Crystal	Functional	Remark	top of the proposed energy profile, with the gas-phase reactant as the zero of energy [eV]
SiH3I* → SiH3* + I* on Mo(321)	rev-vdW-DF2	this method missed its lab check; it probably has a faster way to split; no saddle, as the path falls straight to the products; a reactant or product has no intact minimum	-2.20